Calculated properties

- Ag2/Al(111), most favorable lying-down configuration: r2SCAN+rVV10 minimum Ag–Ag distance within the cluster 2.77 Å, nearest-neighbour distance to surface Al 2.60 Å, net spin magnetisation of the cluster by Hirshfeld partitioning 0.0 μ_B, adhesion energy relative to the free cluster frozen in its supported geometry (positive = bound) 3.49 eV
- wurtzite AlN with Hf on 8.33% of the cation sites and C on 8.33% of the anion sites, stress-free, one quasi-random Al44Hf4C4N44 cell, uniform polarization reversal through the layered hexagonal structure: r2SCAN+rVV10 (remark: this method missed its lab check; real films switch at far lower fields) intrinsic coercive field from max. dE/dP along the path, forward switching 26.2 MV/cm, ideal coercive field from the steepest point of the switching energy profile, backward 23.5 MV/cm
- MoOCl₄ on α-cristobalite SiO₂(101) with 2.4 trimethylsiloxy and 2.4 OH groups per nm², molecular adsorbate, areal density 0.61 nm⁻²: r2SCAN+rVV10 (remark: one of several forms of this termination) net atoms-in-molecules (Bader) charge on the adsorbate -0.02 e, vacuum-level change caused by the adsorbate 0.18 eV
- the reaction MoO(OH)Cl2* → MoOCl2* + OH* on Mo(321): optB88-vdW//rev-vdW-DF2 (remark: the same calculation in rev-vdW-DF2 missed its lab check; further bonds break past the saddle) activation energy from the adsorbed reactant 0.44 eV
- wurtzite beryllium monoxide, Be-site vanadium: HSE (remark: this method missed its lab check on levels) free-to-bound emission linewidth at 300 K (hole capture in charge state 0) 0.85 eV
- SiClCH₂CHCH₂ on δ-Ni₂Si(100), Ni-terminated, in the b < a < c axis setting: r2SCAN+rVV10//rev-vdW-DF2 (remark: the same calculation in rev-vdW-DF2 missed its lab check) formation energy (gas-phase reference states: CH₄, SiH₄, HCl, H₂) 0.16 eV
- shorted thin-film capacitor of wurtzite-structured Al₀.₆₇Sc₀.₃₃N(0001) with Ti-terminated TiN(111) as top and bottom electrodes, 8 cation planes thick, ordered alloy with zigzag chains of the rarer cation, at +1% biaxial strain, rock-salt TiN strained to fit the film, abrupt single-domain model: r2SCAN+rVV10 (remark: this method missed its lab check; includes any change in the interface's bonding) change in electron Schottky barrier height on polarization reversal (P away from minus toward the electrode) -1.04 eV, thick-film-scaled change in the interfacial barrier EC − EF on ferroelectric switching (P away from minus toward the electrode) -0.94 eV, screening length λ_eff -0.042 Å
- Si-terminated bare CoSi₂(111) surface (outermost trilayer Si-Co-Si), N atom (bonded to 2 C and Si) of intact adsorbed SiH(NMe2)3, adsorption density 0.91 nm⁻²: RPBE ΔSCF on r2SCAN+rVV10 geometries (remark: not checked against measurements; at best metastable, as a reacted form is lower; the hole is probably overscreened in this small cell; a charge-transfer final state, so the main line may lie higher) work-function-corrected N 1s BE shift (adsorbate-free surface Φ added) relative to N coordinated to 2 C and one Si in tris(dimethylamino)silane (TDMAS) vapor 1.44 eV
- water-induced Ge–Ge bond scission in the GeH(OH)₂-GeH₃ cluster model of germanium in aqueous solution, direct pathway with no adduct intermediate, in pure water, 3 extra water molecules treated explicitly: LC-ωPBE-D3(BJ)/SMD//B3LYP-D4 (remark: this method missed its lab check) Gibbs free energy of the reactant complex relative to the separated reactants at 25 °C 12.9 kJ mol⁻¹, free energy of the first transition state (Ge–O bond formation, Ge–Ge bond breaking and hydrogen transfer) with respect to the isolated reactants at 25 °C 159.9 kJ mol⁻¹, G_rel of the intermediate after bond scission and attachment of a new group to the center (25 °C, reference: separated reactants) 149.6 kJ mol⁻¹, G(TS2, 2 H transfers) − G(separated reactants) at 25 °C 153.1 kJ mol⁻¹, ΔG(separated reactants → product complex) at 25 °C 9.2 kJ mol⁻¹
- dissociation of adsorbed SiH₃F into SiH₂F* and H* on Si-terminated Mo₅Si₃(110): harmonic transition-state theory on r2SCAN+rVV10//rev-vdW-DF2 (remark: the same calculation in rev-vdW-DF2 missed its lab check on barriers; the barrier may be too low, as DFT didn't follow the whole path; it probably has a faster way to split) log10(kf/s⁻¹) at 200 °C 12.7, log10(kf/s⁻¹) at 300 °C 12.8, log10(kf/s⁻¹) at 400 °C 12.8, log10 kb (s⁻¹ per site, unit coverages) at 300 °C 6.7, log10 of the reactive sticking probability at 300 °C 0.0
- single Ni adatom at an A step (with a square microfacet) of Ru(0001): transition-state theory on r2SCAN+rVV10 with PBEsol's prefactor (remark: this method missed its lab check on barriers; the slab's magnetism may be an artefact) periphery-diffusion hopping rate per path along the foot of the step at 25 °C 0.30 s⁻¹, periphery-diffusion hopping rate per path along the foot of the step at 100 °C 150 s⁻¹, periphery-diffusion hopping rate per path along the foot of the step at 250 °C 170000 s⁻¹, periphery-diffusion hopping rate per path along the foot of the step at 400 °C 8.4e+06 s⁻¹
- SiO2 on Si(110), Si dangling bond (backed by three Si, a centre of the Pb family) near the interface, 0.9 Å into the Si from interface 1, total charge 0, reaction: Si• + HF → Si-F + H: r2SCAN + transition-state theory with a kT/h prefactor (remark: one path at one site in one model; the released atom ends up bonded, not free; not checked against measurements) log10 of the ZPE-corrected forward rate constant in s⁻¹ at 125 °C 2.9, log10 of the ZPE-corrected forward rate constant in s⁻¹ at 400 °C 7.2, log10(k_reverse [s⁻¹]) at 125 °C, incl. ZPE -1.5, log10(k_reverse [s⁻¹]) at 400 °C, incl. ZPE 4.6